| compound | space group | case | theory | remark | principal ¹⁷O hyperfine value (smallest in size) [MHz] | principal ¹⁷O hyperfine value (middle in size) [MHz] | principal ¹⁷O hyperfine value (largest in size) [MHz] | core-polarization part of the isotropic ¹⁷O hyperfine coupling [MHz] |
|---|---|---|---|---|---|---|---|---|
| alpha-quartz germanium dioxide | P3121 | complex of F incorporated on the O sublattice and a vacant O site, charge 0, spin 1/2, about C1 symmetry, nucleus: O with 2 Ge at 1.73 to 1.78 Å, 1.78 Å from the atom with the most spin, the lower in isotropic coupling's size of 2 such | HSE06 | this charge is never the stable one | -19.7 | -20.5 | -44.5 | 6.11 |
| monoclinic zirconia | P21/c | Be incorporated on the Zr sublattice, charge -1, spin 1/2, about C1 symmetry, nucleus: O with 3 Zr at 2.06 to 2.12 Å, 2.86 Å from the atom with the most spin | HSE06 | this charge is never the stable one | -1.50 | -1.71 | -8.34 | 1.55 |
| monoclinic hafnium oxide | P21/c | complex of W incorporated on the Hf sublattice and Zr incorporated on the Hf sublattice, charge +1, spin 1/2, about C1 symmetry, nucleus: O with 1 W at 1.91 Å and 2 Hf at 2.15 to 2.19 Å, 1.91 Å from the atom with the most spin | HSE06 | - | 6.66 | -8.35 | 12.6 | 0.72 |
| bixbyite In2O3 | Ia-3 | Al on In's site next to N on O's site, charge 0, spin 1/2, on the In site with 6 O at a mean 2.18 Å, about C1 symmetry, nucleus: O with 1 Al at 2.01 Å and 3 In at 2.21 to 2.26 Å, 2.68 Å from the atom with the most spin | HSE06 | - | -9.63 | -9.88 | -43.3 | 9.28 |
| anatase TiO2 | I41/amd | vanadium (V, which isn't a vacancy) on Ti's site, charge -1, spin 1, about C2v symmetry, nucleus: O with 2 Ti at 1.85 to 1.93 Å and 1 V at 2.01 Å, 2.01 Å from the atom with the most spin, mean of 2 alike | HSE06 | - | -0.13 | 2.27 | 2.92 | 0.28 |
| tetragonal SrTiO3 | I4/mcm | W on Ti's site, charge +1, spin 1/2, about C1 symmetry, nucleus: O with 1 W at 1.94 Å, 1 Ti at 2.01 Å and 2 Sr at 2.72 to 2.74 Å, 1.94 Å from the atom with the most spin | HSE06 | some of the distortion may be the host's own | -4.51 | 5.96 | 6.93 | 1.34 |
| magnesium oxide | Fm-3m | complex of Ti incorporated on the Mg sublattice and a vacant Mg site, charge -1, spin 1/2, about Cs symmetry, nucleus: O with 5 Mg at 2.10 to 2.13 Å and 1 Ti at 2.17 Å, 2.17 Å from the atom with the most spin | HSE06 | - | 3.22 | 3.53 | -3.59 | 0.84 |
| monoclinic gallium oxide | - | complex of Mg incorporated on the Ga sublattice and Mg incorporated on the Ga sublattice, charge 0, spin 1, on the Ga site with 4 O at a mean 1.84 Å and the Ga site with 6 O at a mean 2.00 Å, about C1 symmetry, nucleus: O with 3 Ga at 1.86 to 2.00 Å, 2.48 Å from the atom with the most spin | HSE06 | - | -5.12 | -5.25 | -44.4 | 11.1 |
| ZrSiO4 | I41/amd | vacancy of O next to a vacancy of O, charge -1, spin 1/2, about C2 symmetry, nucleus: O with 1 Si at 1.61 Å and 2 Zr at 2.21 to 2.24 Å, 2.24 Å from the atom with the most spin, mean of 2 alike | HSE06 | this charge is never the stable one | 0.33 | 5.45 | 5.79 | 0.73 |
| HfZrO4 | Pc | Al on Hf's site next to Ga on Hf's site, polar orthorhombic phase, Hf and Zr in alternate (001) planes, charge -1, spin 1/2, about C1 symmetry, nucleus: O with 1 Al at 2.04 Å, 1 Hf at 2.05 Å, 1 Zr at 2.18 Å and 1 O at 2.23 Å, 2.23 Å from the atom with the most spin | HSE06 | this charge is never the stable one | -25.2 | -26.2 | -147 | 34.5 |